Task: estimate the ωB97X-D3(BJ) result for gaseous SiH2(PH3)⁻ (doublet, anion of: dihydrido(phosphine)silicon).
Answer: ZPVE 1.027 eV, lowest harmonic frequency 51 cm⁻¹ and highest harmonic frequency ω_max 2459 cm⁻¹

Task: estimate the harmonic transition-state theory on RPBE//rev-vdW-DF2 result for surface decomposition of CO2* to CO* + O* on the Si termination of Mo3Si(110).
Answer: base-10 logarithm of the per-site reverse rate constant in s⁻¹ at 300 °C and unit coverages 0.3 and base-10 logarithm of the reactive sticking coefficient at 300 °C -7.8

Q: What does rev-vdW-DF2//r2SCAN+rVV10 give for the reaction Mo(cht)(CO)3 → Mo(cht)(CO)2* + CO* (Mo(cht)(CO)3 = tricarbonyl(cycloheptatriene)molybdenum) on W(110) (clean surface) (surface cell area 1.13 nm²) (remark: not checked against measurements)?
A: The reaction energy from the separated reactants to the adsorbed products, with the surface annealed is -5.97 eV.

Q: What does HSE06 on r2SCAN geometries give for the F-43m phase of SiGe with P-for-Si substitution at 6.25% of the Si positions (doping level 1.5×10²¹ cm⁻³) (ordered alloy, periodic dopants in charge state q = 0, undoped lattice parameters from r2SCAN, w/o SOC) (remark: this method missed its lab check)?
A: The rigid-band electron optical effective mass of the undoped host at equal carrier density is 0.380 m₀ and the unscreened plasmon energy of the undoped host at matched electron density in the rigid-band approximation (RBA) is 2.31 eV.

Q: What does r2SCAN ΔSCF on r2SCAN+rVV10 geometries give for an O atom (bonded to Ru, and to Zn of the surface) of intact adsorbed RuO4 on bare a-InGaZnO4 (at a coverage of 0.86/nm²) (remark: not checked against measurements; one small patch, and a learned potential made the glass)?
A: The initial-state contribution to the oxygen 1s chemical shift from oxygen bonded to ruthenium in RuO4 vapour is 0.06 eV.

Task: estimate the r2SCAN+rVV10 result for a single W adatom on Co-substituted Ru(0001) (Co in 1/4 of the top layer) (remark: this method missed its lab check on metal adatoms; the added element's arrangement is assumed).
Answer: energy of adsorption from the free atom (negative for stable adsorption) -6.889 eV

Task: estimate the ωB97M-V/SMD//B3LYP-D4 result for the second transition state in the aqueous oxidation of the Si-Si bond of SiH(OH)-SiH2 in the ring SiH(OH)(SiH2)3 (a cluster model of amorphous silicon) by HO2⁻ (3 further explicit waters, etchant at 1 mol/L, multistep oxidation; at this point: Si-O forms, Si-Si breaks, O-O breaks and H transfer).
Answer: Si(central)–Si(leaving) Wiberg index 0.63, IAO-derived charge of the silicon center 0.94 e and IAO atomic charge on the departing Si atom 0.07 e

Task: estimate the r2SCAN+rVV10 result for one Mo atom on free-standing pristine monolayer 1T-HfSe2 (where it lands, in a periodic sheet of 48 atoms).
Answer: E_HOMO vs. vacuum level on the side with the atom -5.52 eV and LUMO energy relative to the vacuum level on the atom's side -4.53 eV

Task: estimate the scalar-relativistic LDA result for a single gas-phase pair of neutral Sc and Tl atoms (collision: head-on, energy: CM frame, electronic state: lowest found) (remark: not checked against measurements).
Answer: distance of closest approach at 300 eV 0.882 Å, distance of closest approach at 1000 eV 0.644 Å and distance of closest approach at 3000 eV 0.4563 Å

Task: estimate the transition-state theory on r2SCAN+rVV10 result for the etch step (*Si)3Si• + HBr(g) → (*Si)3SiBr + H(g) (the dangling bond taking Br from HBr) on F-terminated Si(111) with one F per top-layer Si atom (1.15 nm² supercell) (remark: this method missed its lab check on barriers; semilocal DFT tends to lower or remove radicals' barriers).
Answer: base-10 logarithm of the forward rate per unoccupied site in s⁻¹, from the gas at 1 Torr, 25 °C 0.2, base-10 logarithm of the forward rate per unoccupied site in s⁻¹, from the gas at 1 Torr, 250 °C 1.9, base-10 logarithm of the forward rate per unoccupied site in s⁻¹, from the gas at 1 Torr, 600 °C 3.0, log10 k_ads→TS (s⁻¹) at 25 °C, adsorbed state as reactant 5.6, log10 k_ads→TS (s⁻¹) at 250 °C, adsorbed state as reactant 8.9 and log10 k_ads→TS (s⁻¹) at 600 °C, adsorbed state as reactant 10.7

Task: estimate the rev-vdW-DF2//r2SCAN+rVV10 result for the reaction N-H* + MoO2(acac)2 → N-MoO2(acac)* + Hacac (MoO2(acac)2 = bis(acetylacetonato)dioxomolybdenum) at a full inhibitor layer of acetylacetone (enol) (bound by Hacac + NH2* → C5H7O2* + NH3; 3.4 per nm²) on a-Si3N4 slab terminated by NH2 (4.3 nm⁻²) and NH (4.3 nm⁻²) (surface cell area 1.16 nm²) (remark: not checked against measurements; from a constrained structure, not a true saddle; its edge-sharing tetrahedra may be unusually reactive; one patch of a glass that a learned potential made; the slab has a lower form).
Answer: saddle-point energy relative to the isolated reactants 3.81 eV and ΔETS, inhibited minus uninhibited surface, each at its best site 4.15 eV

Q: What does r2SCAN+rVV10 give for the etch step (*O)3SiF + CH2F2(g) → (*O)2SiF2 + *OCH2F (CH2F2 breaking the Si-O back bond) on α-cristobalite SiO2(101) with 4.9 single silanols per nm² (1.63 nm² cell) (remark: this method missed its lab check on barriers)?
A: The ΔE‡ relative to the adsorbed state is 2.62 eV, the ΔETS (relative to the separated reactants) is 2.23 eV and the Eb,rev is 2.05 eV.

Task: estimate the HSE06 on r2SCAN geometries result for R3m-phase InGaZnO4 doped on the Zn site at La/(La + Zn) = 25 at.% (3.1×10²¹ La atoms/cm³) (gallium and zinc occupying different crystal layers, neutral dopant superlattice, r2SCAN cell parameters of the undoped host, SOC excluded) (remark: not checked against measurements; the valence band edge is ill-defined).
Answer: shift on doping of the fourth-lowest level into which the valence band edge splits -0.642 eV, spectral weight of the fourth-lowest level into which the valence band edge splits 11 %, shift on doping of the fifth-lowest level into which the valence band edge splits -0.370 eV and spectral weight of the fifth-lowest level into which the valence band edge splits 22 %

Q: What does a collision-limit estimate on CCSD(T)//PBE0-D3(BJ) with Lindemann falloff give for the gas-phase reaction AlH2(acac) → AlH(acac) + H (acac: acetylacetonate) (remark: not checked against measurements)?
A: The decadic logarithm of the maximum rate coefficient in s⁻¹ at 300 °C in 100 Pa of N2 is -14.3.

Task: estimate the rev-vdW-DF2 result for Co(CH2CHCH2)* → Co* + CH2CHCH2* on the Co/Si-terminated CoSi(100) surface (remark: this method puts whole depositions too far uphill).
Answer: energy change of the surface reaction, each species adsorbed on its own 0.59 eV

Q: What does LC-ωPBE-D3(BJ)/SMD//B3LYP-D4 give for the cleavage of the Si–N bond of the silicon nitride cluster model Si(NH2)2(OH)-NHSiH3 by HF in aqueous solution (explicit solvation by 3 further H2O, 1 mol dm⁻³ etchant, by an associative mechanism) (remark: this method missed its lab check)?
A: The Gibbs free energy of TS4 (Si–F bond formation) relative to the separated reactants at 25 °C is -13.0 kJ mol⁻¹, the Gibbs free energy of the fourth intermediate (adduct) relative to the separated reactants at 25 °C is -67.7 kJ mol⁻¹, the relative Gibbs energy of intermediate 5 (adduct, 25 °C, separated reactants = 0) is -23.1 kJ mol⁻¹, the Gibbs energy of the sixth transition state relative to the separated reactants (H transfer, 25 °C) is -19.3 kJ/mol, the Gibbs free energy of intermediate 6 (adduct) relative to the separated reactants at 25 °C is -17.4 kJ mol⁻¹ and the Gibbs energy ΔG of the post-reactive complex relative to the reactants at infinite separation (25 °C) is -87.0 kJ mol⁻¹.

Task: estimate the r2SCAN+rVV10 result for a surface Rh atom (bonded to 9 Rh, and to Al of the adsorbate; level with the adsorbate-free surface's top heavy atom) beside reacted AlMe2Cl (split into CH3AlCl (on Rh) and CH3 (on Rh)) on bare Rh(111) slab (at a coverage of 1.01/nm²) (remark: other products may be lower).
Answer: d_min(Rh–Rh) 2.63 Å, longest Rh–Rh bond length 2.79 Å and distance from surface Rh to the bonded Al atom of the adsorbate 2.41 Å

Task: estimate the DFT-r2SCAN result for an O atom (bonded to 4 In; 3.28 Å from the defect) at an O vacancy holding one H (charge +1; as H on metal; the missing O was bonded to 3 In; nearest metals In at 2.3 Å, In at 2.7 Å, In at 2.8 Å, In at 2.8 Å and In at 3.6 Å) in non-crystalline In2O3 (remark: not checked against measurements; a learned potential made the glass; without the cell's charged background, about 0.2 eV higher per unit of positive charge; with the core hole its sign may differ).
Answer: initial-state O 1s core-level shift (CLS) from the mean O binding energy in the defect-free film 0.31 eV and change in the atom's initial-state O 1s binding energy on introducing the defect 0.10 eV

Q: What does DFT-PBEsol give for an adsorbed molybdenum atom on the (211) facet of bcc molybdenum (larger supercell (165 sites), unreconstructed surface) (remark: not checked against measurements)?
A: The E_form vs. bulk is 0.91 eV.

Task: estimate the ωB97M(2)//PBE0-D3(BJ) result for the gas-phase reaction TeMe(NiPr2) → TeMe + NiPr2 (remark: not checked against measurements; spin-orbit coupling is treated only roughly).
Answer: bond dissociation energy at 298 K (as an enthalpy) 175.3 kJ mol⁻¹

Q: What does rev-vdW-DF2 give for AlCl adsorbed on Al/Ni-terminated NiAl(110) (supercell area of 0.94 nm²) (remark: not checked against measurements)?
A: The ΔE_ads per adsorbate (mean, 1.1 nm^-2, negative = exothermic) is -2.33 eV, the ΔE_ads per adsorbate (mean, 6.4 nm^-2, negative = exothermic) is -2.45 eV, the ΔE_ads per adsorbate (mean, 7.5 nm^-2, negative = exothermic) is -2.46 eV, the ΔE_ads per adsorbate (mean, 8.5 nm^-2, negative = exothermic) is -2.40 eV, the ΔE_ads per adsorbate (mean, 9.6 nm^-2, negative = exothermic) is -2.27 eV and the ΔE_ads per adsorbate (mean, 10.7 nm^-2, negative = exothermic) is -2.04 eV.

Task: estimate the HSE06 (partly with r2SCAN force constants) + T-matrix and Boltzmann transport result for the point defect Zr(Sn) in rutile SnO2 [P42/mnm, No. 136] (N_defect = 1E+20 cm-3, zero defect charge) (remark: the same calculation in r2SCAN missed its lab check).
Answer: mean phonon-defect scattering rate at 1.5 THz (mass perturbation only) 0.043 ns⁻¹, mean phonon-defect scattering rate at 2 THz (mass perturbation only) 0.16 ns⁻¹, mean phonon-defect scattering rate at 3 THz (mass perturbation only) 1.2 ns⁻¹, mean phonon-defect scattering rate at 4 THz (mass perturbation only) 7.7 ns⁻¹, mean phonon-defect scattering rate at 6 THz (mass perturbation only) 11 ns⁻¹ and mean phonon-defect scattering rate at 8 THz (mass perturbation only) 6.3 ns⁻¹

Task: estimate the rev-vdW-DF2 result for an ordered monolayer of the alcohol C8H18O (R-OH → RO* + H*, R = octyl, H* on a surface anion) on bare m-HfO2(-111) surface (surface density 4.58 molecules per nm², 2 in each cell) (remark: not checked against measurements; protons moved, so the layer isn't quite the equation's product).
Answer: grafting energy per molecule from the vapour onto the ungrafted surface (favourable when negative) -1.94 eV and areal reaction energy ΔE/A (uncoated surface and gas as reference, ΔE < 0 favorable) -8.9 eV/nm²

Q: What does RPBE give for sulfur segregated at the Mo(110)∥Si-terminated 3C-SiC(111) coincidence interface (solute coverage 1 atom per 0.84 nm², 6:5 coincidence cell, 19.5° rotation, SiC strained 2.3% and 0.2%) (remark: the same calculation in r2SCAN missed its lab check; an idealized interface, with no sites tried inside the SiC)?
A: The Rice-Wang change in cleavage work per impurity atom (negative when embrittling), impurity left on the Mo side of the cleaved interface is -2.62 eV.